First-principles data

* ordered NaMg0.5Hg0.5F3 in R3: HSE06 computed band gap 4.4 eV
* ordered Ge0.875Si0.125 in P-4m2: LDA volume 22 Å³/atom
* Sn3Zn2CdS3Se3 in Cm: PBEsol hole mass (harmonic mean over directions) 0.464 m_e
* AgAlTiO4 in I-4: PBEsol volume 15 Å³/atom